First-principles data

- Pt2GeSi (Pmc2_1), Sb-on-Si substitution, 25% Sb-doped, at a (001) biaxial strain of +1% (ordered structure's axes): DFT-PBEsol density of states within about 0.4 eV of the Fermi level 0.291 states/eV per atom
- In4Se3S (Pm-3m): AM05 density of states within about 0.4 eV of the Fermi level 0.462 states/eV per atom
- NbTiCN (R3m), neutral Nb vacancy, cell size N_atoms = 28: optB86b-vdW density of states within about 0.4 eV of the Fermi level 0.296 states/eV per atom
- CSi7 (P1), neutral antisite C on the Si sublattice (site 7 of 7), -0.75% biaxial strain in the (001) plane of the ordered structure, 32-atom supercell: DFT-r2SCAN density of states within about 0.4 eV of the Fermi level 0.061 states/eV per atom
- NbReSi (P31m): LAK density of states within about 0.4 eV of the Fermi level 0.528 states/eV per atom
- rutile ruthenium dioxide, Ir-on-Ru substitution, 1 out of 8: DFT-PBEsol density of states within about 0.4 eV of the Fermi level 0.595 states/eV per atom
- NbWS2Te2 (P3m1), Bi substituting for Te (next to 3 Nb), 12.5% Bi: PBE+D3(BJ) density of states within about 0.4 eV of the Fermi level 0.396 states/eV per atom
- marcasite iron ditelluride, neutral Li interstitial, cell size N_atoms = 24: DFT-r2SCAN density of states within about 0.4 eV of the Fermi level 0.566 states/eV per atom
- Pt2HfSe3Te3 (P3m1), La-on-Hf substitution, 1 out of 4: PBE+D3(BJ) (remark: doubtful: the average over energy may be far from the value at the Fermi level itself, and can even change the other way) density of states within about 0.4 eV of the Fermi level 0.262 states/eV per atom
- Sn2GeSi (P3m1), P-on-Si substitution (next to 1 Ge and 3 Sn), 1 out of 8: DFT (LDA) density of states within about 0.4 eV of the Fermi level 0.157 states/eV per atom
- Ti6CP5 (P2/m): DFT-PBE density of states within about 0.4 eV of the Fermi level 0.554 states/eV per atom
- TaMoS4 (P-6m2): optB88-vdW density of states within about 0.4 eV of the Fermi level 0.336 states/eV per atom
- fcc palladium: revTPSS (remark: doubtful) density of states within about 0.4 eV of the Fermi level 1.594 states/eV per atom
- InAuLa (P-62m): DFT-r2SCAN density of states within about 0.4 eV of the Fermi level 0.511 states/eV per atom
- Ni2Co3Si10 (C2/m): DFT (LDA) density of states within about 0.4 eV of the Fermi level 0.236 states/eV per atom
- ScMg2 (P6_3/mmc): DFT-r2SCAN density of states within about 0.4 eV of the Fermi level 0.974 states/eV per atom
- Cu4NaSO3 (P3m1): DFT-PBEsol density of states within about 0.4 eV of the Fermi level 0.358 states/eV per atom
- TaHf3Si8 (C222), neutral antisite Ta on the Hf sublattice (next to 4 Hf and 10 Si), cell size N_atoms = 24: DFT-PBE density of states within about 0.4 eV of the Fermi level 0.257 states/eV per atom
- PtTiZr2Si4 (Pm), at a (001) biaxial strain of -2%, indices referred to the ordered structure's axes: DFT-PBEsol (remark: doubtful: the average over energy may be far from the value at the Fermi level itself, and can even change the other way) density of states within about 0.4 eV of the Fermi level 0.536 states/eV per atom
- BeGePAs (R3m), neutral As-on-Ge antisite, 28-atom cell: DFT-PBEsol density of states within about 0.4 eV of the Fermi level 0.144 states/eV per atom
- merenskyite (palladium ditelluride), neutral O interstitial, cell size N_atoms = 27: DFT-PBE density of states within about 0.4 eV of the Fermi level 0.433 states/eV per atom
- Cd2SSe (R-3m), neutral antisite Se on the S sublattice, cell size N_atoms = 28: PBE+D3 density of states within about 0.4 eV of the Fermi level 0.113 states/eV per atom
- NiPd2Co (R3m): WC density of states within about 0.4 eV of the Fermi level 1.303 states/eV per atom, spin polarisation near the Fermi level -63.33 %, largest spin moment on one atom 1.951 μB
- PtFeCo3Ni3 (P4mm), Cu substituting for Co (next to 4 Co, 4 Fe and 4 Ni), under -1.5% of biaxial strain in the (001) plane, 16.7% Cu: PW91 density of states within about 0.4 eV of the Fermi level 1.084 states/eV per atom, spin polarisation near the Fermi level -51.32 %, net spin moment of the cell 18.04 μB, largest spin moment on one atom 2.764 μB